Relaxed structures from a DFT study of NiCp2 adsorbed on Si(100)-(2×1), with one OH and one H on each dimer, and every OH on the same side of the row

They can include metastable forms and reference structures, such as a clean host or a free molecule. Learned potentials proposed many of the starting structures, and made any amorphous part.

A slab (C10H34NiO4Si56, net moment 2 μB), relaxed in r2SCAN+rVV10 with the first 32 atoms held:
105
Lattice="10.8715 0 0 0 10.8715 0 0 0 32" pbc="T T F"
H 0.806 0.806 5.006
H 6.239 0.804 5
H 1.912 1.912 5.006
H 7.35 1.914 5
H 3.524 3.524 5.006
H 8.957 3.522 5
H 4.63 4.63 5.006
H 10.068 4.632 5
H 0.804 6.239 5
H 6.242 6.242 5.006
H 7.348 7.348 5.006
H 1.914 7.35 5
H 3.522 8.957 5
H 8.959 8.959 5.006
H 4.632 10.068 5
H 10.066 10.066 5.006
Si 0 0 5.928
Si 5.436 0 5.928
Si 2.718 2.718 5.928
Si 8.154 2.718 5.928
Si 0 5.436 5.928
Si 5.436 5.436 5.928
Si 2.718 8.154 5.928
Si 8.154 8.154 5.928
Si 4.077 1.359 7.287
Si 9.513 1.359 7.287
Si 1.359 4.077 7.287
Si 6.795 4.077 7.287
Si 4.077 6.795 7.287
Si 9.513 6.795 7.287
Si 1.359 9.513 7.287
Si 6.795 9.513 7.287
Si 8.131 0.022 8.643
Si 5.45 2.7 8.647
Si 10.851 2.741 8.642
Si 8.178 5.415 8.643
Si 2.695 5.458 8.646
Si 0.025 8.126 8.642
Si 5.414 8.176 8.642
Si 2.742 10.852 8.644
Si 1.364 1.366 9.921
Si 4.065 4.077 9.936
Si 6.795 6.795 9.92
Si 9.514 9.505 9.913
Si 6.791 1.36 10.074
Si 9.522 4.082 10.077
Si 1.361 6.791 10.087
Si 4.078 9.509 10.078
Si 5.446 5.429 11.241
Si 8.164 8.145 11.239
Si 0.02 10.851 11.22
Si 2.708 2.717 11.269
Si 8.162 2.718 11.459
Si 0.012 5.426 11.493
Si 2.728 8.147 11.481
Si 5.438 10.866 11.473
Si 9.595 1.276 12.675
Si 4.008 1.414 12.729
Si 6.742 4.14 12.717
Si 4.16 6.721 12.732
Si 9.446 6.857 12.728
Si 6.873 9.441 12.718
Si 1.301 9.58 12.726
Si 1.429 4.009 12.785
Si 4.966 3.191 13.929
Si 7.651 5.934 13.94
Si 10.366 8.665 13.922
Si 8.662 10.384 13.927
Si 2.211 0.506 13.951
Si 0.464 2.19 13.964
Si 3.283 4.908 13.969
Si 5.946 7.658 13.952
H 5.332 2.833 15.332
H 8.013 5.548 15.337
H 10.731 8.304 15.325
H 2.581 0.131 15.351
O 10.689 2.439 15.477
O 5.453 8.083 15.482
O 8.189 10.814 15.465
O 3.048 5.202 15.581
H 0.199 5.581 15.648
H 8.697 0.66 15.86
H 2.587 5.999 15.872
H 2.634 8.353 15.927
H 5.929 8.808 15.898
H 0.139 3.158 16.035
C 0.073 5.572 16.722
H 9.257 7.001 17.023
C 2.45 8.318 16.992
H 0.729 9.717 17.253
H 1.693 4.196 17.431
C 9.981 6.323 17.448
C 0.843 4.82 17.662
H 4.014 6.901 17.71
C 1.458 9.055 17.694
C 3.194 7.563 17.941
Ni 1.105 6.942 18.026
C 10.155 6.042 18.828
C 0.349 5.114 18.96
C 1.59 8.759 19.077
C 2.66 7.834 19.229
H 9.589 6.477 19.637
H 0.74 4.723 19.887
H 0.975 9.154 19.871
H 2.997 7.401 20.158

A slab (C10H34NiO4Si56, net moment 2 μB), relaxed in r2SCAN+rVV10 with the first 32 atoms held:
105
Lattice="10.8715 0 0 0 10.8715 0 0 0 32" pbc="T T F"
H 0.806 0.806 5.006
H 6.239 0.804 5
H 1.912 1.912 5.006
H 7.35 1.914 5
H 3.524 3.524 5.006
H 8.957 3.522 5
H 4.63 4.63 5.006
H 10.068 4.632 5
H 0.804 6.239 5
H 6.242 6.242 5.006
H 7.348 7.348 5.006
H 1.914 7.35 5
H 3.522 8.957 5
H 8.959 8.959 5.006
H 4.632 10.068 5
H 10.066 10.066 5.006
Si 0 0 5.928
Si 5.436 0 5.928
Si 2.718 2.718 5.928
Si 8.154 2.718 5.928
Si 0 5.436 5.928
Si 5.436 5.436 5.928
Si 2.718 8.154 5.928
Si 8.154 8.154 5.928
Si 4.077 1.359 7.287
Si 9.513 1.359 7.287
Si 1.359 4.077 7.287
Si 6.795 4.077 7.287
Si 4.077 6.795 7.287
Si 9.513 6.795 7.287
Si 1.359 9.513 7.287
Si 6.795 9.513 7.287
Si 8.133 0.024 8.643
Si 5.465 2.699 8.642
Si 10.846 2.741 8.645
Si 8.171 5.41 8.644
Si 2.696 5.46 8.642
Si 0.025 8.138 8.643
Si 5.412 8.175 8.645
Si 2.734 10.847 8.645
Si 1.344 1.349 9.924
Si 4.086 4.083 9.915
Si 6.787 6.787 9.925
Si 9.517 9.52 9.924
Si 6.804 1.365 10.079
Si 9.507 4.074 10.083
Si 1.362 6.8 10.076
Si 4.072 9.509 10.079
Si 2.743 2.693 11.206
Si 8.176 8.131 11.222
Si 10.86 0.001 11.274
Si 5.432 5.434 11.264
Si 8.161 2.713 11.499
Si 0.002 5.439 11.463
Si 2.718 8.149 11.489
Si 5.445 10.867 11.458
Si 4.021 1.417 12.709
Si 1.446 3.991 12.655
Si 6.726 4.143 12.741
Si 9.454 6.862 12.732
Si 6.88 9.428 12.673
Si 1.286 9.574 12.739
Si 9.577 1.293 12.79
Si 4.141 6.728 12.764
Si 2.236 0.494 13.927
Si 0.556 2.228 13.931
Si 4.925 3.21 13.936
Si 3.191 4.903 13.934
Si 7.651 5.948 13.936
Si 5.953 7.675 13.947
Si 10.36 8.661 13.959
Si 8.612 10.347 13.974
H 2.606 0.147 15.333
H 5.266 2.817 15.336
H 8.02 5.592 15.339
H 10.728 8.283 15.358
O 0.191 2.704 15.479
O 2.558 5.199 15.453
O 5.525 8.137 15.486
O 7.967 10.602 15.484
H 8.427 3.007 15.659
H 0.686 3.458 15.818
H 6.045 8.865 15.847
H 8.24 0.49 16.017
H 3.022 5.826 16.015
H 10.664 5.704 16.189
C 8.211 2.886 16.711
H 6.446 4.216 17.023
C 10.448 5.66 17.247
H 9.864 1.549 17.401
C 7.175 3.535 17.435
H 8.659 6.981 17.44
C 8.969 2.106 17.634
C 9.39 6.338 17.908
H 1.146 4.274 18.034
Ni 9.103 4.201 18.161
C 0.29 4.907 18.218
C 7.293 3.163 18.8
C 8.395 2.277 18.923
C 9.449 6.006 19.289
C 10.544 5.12 19.481
H 6.665 3.509 19.607
H 8.755 1.834 19.839
H 8.773 6.355 20.054
H 10.845 4.675 20.417
